DFT results

[LAK on r2SCAN geometries] heavily Zn-doped GaAlAs2 (P-4m2) with 6.25% substitution on the Ga sublattice (6.8×10²⁰ cm⁻³), ordered alloy supercell, periodic charge-neutral doping, pristine r2SCAN lattice constants, SOC not included (remark: not checked against measurements): shift of the valence band edge on doping (aligned at the host's cores) = 0.091 eV, spectral weight kept by the valence band edge = 97 %, share of the valence band edge on Zn = 2.6 %, shift of the conduction band edge on doping (aligned at the host's cores) = 0.068 eV, spectral weight kept by the conduction band edge = 91 %, share of the conduction band edge on Zn = 0.4 %
[RPBE on r2SCAN geometries] ditungsten carbide (W2C) [#162], solute Cr atoms, element-rich limits at μi = μi(pure element) or where a vacancy formation energy reaches zero, other compounds neglected (remark: not checked against measurements): equilibrium activation energy of diffusion as an interstitial, from its most stable site (W-rich) = 5.27 eV, equilibrium activation energy of diffusion as an interstitial, from its most stable site (C-rich) = 5.32 eV
[ωB97M-V/SMD//B3LYP-D4] second intermediate that forms as the H2F3⁻ ion splits the Si–N bond of an aqueous Si(OH)F2-NHSiH3 cluster used to model Si3N4, 3 further explicit waters, etchant at 1 mol/L, associative path; at this point: adduct: Si-N Wiberg bond order (bond to the leaving group) = 0.44, intrinsic atomic orbital charge on the central Si = 2.00 e, intrinsic atomic orbital charge on the leaving N = -0.95 e
[r2SCAN+rVV10] W(110)-(2×1) with 0.5 ML of O in threefold hollow sites, Cl atom (in Cl3Hf; bonded to Hf, and to W of the surface) of reacted HfCl4 (split into Cl3Hf (on O and W) and Cl (on W)), adsorbate coverage of 0.88 per nm² (remark: other products may be lower): bond length Cl-Hf = 2.46 Å, bond length Cl-W (to the surface) = 2.65 Å, height above the adsorbate-free surface's top heavy atom = 1.5 Å
[transition-state theory on HSE06-D3(BJ)//r2SCAN+rVV10] zinc-blende ZnS(110) bearing a full H2S layer (one per top Zn) that is one-third dissociated to SH and H, reaction S-H* + TiCl4 → S-TiCl3* + HCl (first ligand exchange), 1.22 nm² supercell (remark: r2SCAN+rVV10 missed its lab check on barriers; the reference surface relaxed to a lower form): log10 of the rate constant of crossing the barrier in s⁻¹ (from the adsorbed state, 300 °C) = 6.0, log10 of the rate constant of crossing the barrier in s⁻¹ (from the adsorbed state, 400 °C) = 6.9
[r2SCAN+rVV10] clean β-Si3N4(0001) surface, Si atom (bonded to 3 Cl and Si, and to N of the surface; one of 2 alike) of intact adsorbed Si2Cl6, adsorbate coverage of 0.67 per nm² (remark: the surface is metastable, as it has a lower form; partly dissociated, with a bond stretched by over 18%; at best metastable, as a reacted form is lower): shortest bond length Si-Cl = 2.06 Å, longest bond length Si-Cl = 2.48 Å, bond length Si-Si = 2.42 Å, bond length Si-N (to the surface) = 1.75 Å, height above the adsorbate-free surface's top heavy atom = 1.3 Å
[transition-state theory with Eckart tunneling on ωB97M-V//ωB97X-D3(BJ)] the gas-phase reaction CoCp(CO) + Si(OOH)(OSiH3)3 → CoH(OOSi(OSiH3)3)Cp(CO), second reactant: a molecular model of a hydroperoxide; surface modeled: silica (remark: not checked against measurements; needs a change of spin, so may be far slower): log10 of the rate constant in cm³ molecule⁻¹ s⁻¹ (100 °C, singlet path, high-pressure limit) = -27.1, log10 of the rate constant in cm³ molecule⁻¹ s⁻¹ (200 °C, singlet path, high-pressure limit) = -25.3, log10 of the rate constant in cm³ molecule⁻¹ s⁻¹ (300 °C, singlet path, high-pressure limit) = -24.0, log10 of the rate constant in cm³ molecule⁻¹ s⁻¹ (400 °C, singlet path, high-pressure limit) = -23.1
[r²SCAN] monoclinic zirconia [#14], Nb-vacancy pair (Nb_Zr–V_O), charge state +1, at the O site coordinated by 3 Zr at 2.05–2.16 Å (remark: the vacancy's electrons may be shared out unevenly): Bader charge of Zr (one atom 4.1 Å from the defect's centre) = 2.67 e
[r2SCAN with HSE06 band edges] ordered Sc0.125Al0.875N [#8], Bi at the Sc position (Bi_Sc), ordered alloy, under the most favorable growth conditions for the defect, Δμ_Bi = 0 eV and Δμ_Sc = -3.33 eV relative to the elemental phases (remark: the host itself is unstable; the chemical potentials are unsure; an unsure finite-size correction; not checked against measurements): formation energy with Fermi level at valence band top (charge -4) = 26.23 eV
[harmonic transition-state theory on r2SCAN+rVV10//rev-vdW-DF2] the reaction HfH(NH2)Cl2* → Hf(NH2)Cl2* + H* on Hf/N-terminated HfN(100) (remark: the same calculation in rev-vdW-DF2 missed its lab check on barriers): log10 of the forward rate constant in s⁻¹ (200 °C) = -2.5, log10 of the forward rate constant in s⁻¹ (300 °C) = 0.4, log10 of the forward rate constant in s⁻¹ (400 °C) = 2.3, log10 of the backward rate constant in s⁻¹ (300 °C, per site at unit coverages) = 8.3
[ωB97M-V//r2SCAN+rVV10] acetic acid adsorbed on Ge(100)-(2×1), with one SH and one H on each dimer, and every SH on the same side of the row, undissociated, 0.78 molecules/nm² (remark: not checked against measurements): adsorption energy (negative if bound) = -0.62 eV
[harmonic transition-state theory on rev-vdW-DF2] reaction Ir(CH2CHCHCH2)(Cp)* → Ir(CH2CHCCH2)(Cp)* + H* on Ir(111) precovered with 5.6 CO per nm², supercell area of 1.61 nm² (remark: this method missed its lab check on clean surfaces' barriers; the barrier may be too low, as DFT didn't follow the whole path; any barrier to entering the layer is left out; the saddle is mainly another motion than the bond's breaking; may be too fast, as any rise to the separated fragments isn't counted): log10 of the reaction probability per collision from the gas (300 °C, if the layer doesn't block it) = 0.0